First-principles data

MACE-MPA-0 (machine-learned potential) predicts that ordered Al$_{0.75}$In$_{0.25}$Se (space group Pm$\bar{3}$m) has a shear modulus (VRH average) of 22.40 GPa, a Young's modulus (Voigt–Reuss–Hill average) of 58.87 GPa, a highest phonon frequency at q = 0 for the cell used in the calculation of 169.8 1/cm, an enthalpy of mixing ΔH$_{mix}$ from the Fm$\bar{3}$m end members InSe and AlSe of 44.74 meV/atom, a ν (Hill average) of 0.314 and a longitudinal sound velocity v$_l$ (polycrystalline) of 4.138 km s⁻¹.
DFT-PBEsol predicts that PbB$_2$Se$_2$S$_2$ (space group C2) has a shear modulus (VRH average) of 25.79 GPa, a Young's modulus (Voigt–Reuss–Hill average) of 65.69 GPa, a highest phonon frequency at q = 0 for the cell used in the calculation of 749.6 1/cm, an enthalpy of mixing ΔH$_{mix}$ from the I422 end members PbB$_2$Se$_4$ and PbB$_2$S$_4$ of 4.812 meV/atom, a ν (Hill average) of 0.273 and a longitudinal sound velocity v$_l$ (polycrystalline) of 3.942 km s⁻¹.